CsCl-type MgRh in Pm3̄m, #221 by DFT-r2SCAN (remark: not checked against measurements) -> ρλ at constant λ 7.73 ×10⁻¹⁶ Ω m²
the gas-phase oxidative addition WCp2 + HCl → WHCp2Cl by ωB97X-D3(BJ) -> entropy of activation at 298 K with respect to the free reactants (singlet channel, 1 bar standard state) -161.0 J/(mol K), zero-point energy of the singlet transition state relative to the separated reactants 8.6 kJ/mol
isolated N⁰–Y⁰ atom pair, lowest-energy state found, with respect to the isolated atoms by scalar-relativistic LDA (remark: not checked against measurements) -> energy relative to the separated atoms at R = 0.45 Å 787.9 eV, energy relative to the separated atoms at R = 0.5 Å 585.1 eV, energy relative to the separated atoms at R = 0.6 Å 339.6 eV, energy relative to the separated atoms at R = 0.7 Å 199.8 eV, energy relative to the separated atoms at R = 0.8 Å 115.5 eV, energy relative to the separated atoms at R = 0.9 Å 65.15 eV
acetone adsorbed on Si(100)-(2×1), with one OH and one H on each dimer, and every OH on the same side of the row, adsorbed without dissociation, 0.85/nm² by HSE06-D3//r2SCAN+rVV10 (remark: not checked against measurements; at best metastable, as a reacted form is lower in r2SCAN+rVV10) -> adsorption energy (negative if bound) -0.72 eV
AlH(CH₃)₂Cl* → AlH(CH₃)Cl* + CH₃* on Al/Sc-terminated Al₃Sc(111) by r2SCAN+rVV10//rev-vdW-DF2 (remark: the same calculation in rev-vdW-DF2 missed its lab check) -> forward activation barrier from the adsorbed reactant 0.93 eV
the gas-phase dissociation Si(NH3)⁺ → Si⁺ + NH3 by ωB97M-V//ωB97X-D3(BJ) (remark: not checked against measurements) -> fragmentation energy at 0 K 2.53 eV
the gas-phase dissociation SbCl2(NMe2)⁺ → SbCl2 + NMe2⁺ by ωB97M-V//ωB97X-D3(BJ) (remark: not checked against measurements; a ground state's spin is unsure; the ion is taken intact, though it has a lower isomer) -> fragmentation energy at 0 K 3.06 eV
zinc-blende ZnS(110), with one H2S for each top Zn, a third of them split into SH and H, etch step *Zn + *SH + HBr(g) → *Zn-Br + H2S(g) (HBr turning SH into H2S), 1.22 nm² cell by ωB97M-V//r2SCAN+rVV10 (remark: not checked against measurements; the product is barely a minimum; the reference surface relaxed to a lower form) -> ΔE from separated reactants to adsorbed products, prior to desorption -0.08 eV